Computed values

When a (010) film of ScIn2AlN4 (about 8 Å thick (on the ordered crystal's own axes)) is calculated with DFT-PBEsol, the ionization potential (IP) is 4.9 eV.
We ran DFT-PBEsol on the (010) surface of HfZrO4 (P21/m) (5.4 Å film) and found that its ionization potential (IP) is 5.8 eV.
We ran DFT-r2SCAN on the rhombohedral CoLaO3(11-20) surface (d_slab = 10.8 Å) and found that its ionization potential (IP) is 5.2 eV.
We ran RPBE on an atomically thin sheet of GeBiSbTe4 (Pm) (1L) (remark: doubtful) and found that its ionization potential (IP) is 4.5 eV.